r²SCAN gives a neutral missing P atom (V$_{P}$) (5-fold site) in copper diphosphide (P2$_{1}$/c, no. 14) (supercell size: 24 atoms, chemical potential limit: P-rich) an energy of formation of 2.32 eV.
GGA-PBEsol gives a (001)-oriented surface of CoFe$_{4}$ (I4/mmm, no. 139) (film thickness 21.1 Å) a mean nearest-neighbour (NN) spacing of 2.419 Å, a slab thickness d between the centres of the outermost atoms of 19.70 Å and a minimum interatomic distance of 2.414 Å.
GGA-PBE gives ZrTiPt2Si2 (Pmn21) an average volume per atom of 15.8 Å³/atom.
PBE0 gives MgCoO2 (Pmn21) (remark: not the ground state) a largest local spin magnetic moment μ$_{spin}$ of 2.518 μB.
GGA-PBEsol predicts that MgCdZn2O4 (Amm2) (remark: without LO-TO splitting) has a top zone-centre optical mode of 576 cm⁻¹.
GGA-PBEsol predicts that CsNaF2 (R-3m) has a bulk modulus K of 30 GPa.
rev-vdW-DF2 gives B substituting for C (site 1 of 2) in graphite (C) (P63/mmc) (1 in 36) (remark: doubtful) a substitution energy of 1.02 eV.
r²SCAN predicts that a (11$\bar{2}$0)-oriented surface of AlAs$_{5}$Ga$_{4}$ (Cm, no. 8) (film thickness 8.1 Å) has a calculated electronic band gap of 1.33 eV. Experimentally, Al0.2Ga0.8As (alloy, F-43m) has a band gap of 1.7 eV (film, host layers of quantum well solar cell).